Computed values

r²SCAN run on Nb4Mo3WB4 [Cm] finished: average distance between Mo and its 9 nearest neighbours = 2.747 Å, average distance between W and its 9 nearest neighbours = 2.748 Å